Calculated properties

Si(111), with one H on each top Si atom, band of the antisymmetric C-H stretch of CH3 bonded to N (6 modes per cell) at the reacting site after the step Si-H* + Hf(NEtMe)4 → Si-Hf(NEtMe)3* + HNEtMe, 1.2 nm² cell
functional: rev-vdW-DF2
remark: not checked against measurements; the product may have lower forms
absolute IR intensity A per cell (E-field perpendicular to the surface): 35 km/mol